First-principles data

HSE06 run on Al2AsGaSb2 (I-4m2) finished: cell parameter a = 4.248 Å, cell parameter along the c axis = 17.93 Å, calculated density = 4.539 g/cm³, average nearest-neighbor distance ⟨dNN⟩ = 2.576 Å, shortest interatomic distance = 2.518 Å